Task: estimate the HSE06 result for the (11-20) facet of trigonal PdAu3In3Sn3 (space group P3m1, trigonal) (8.9 Å thin film).
Answer: theoretical E_gap 0.00 eV

Q: What does PBEsol give for a (001) surface slab of MgRhZn (thickness: approx. 14 Å, indexing: ordered cell, substitution: Ag for outermost Mg)?
A: The theoretical E_gap is 0.00 eV.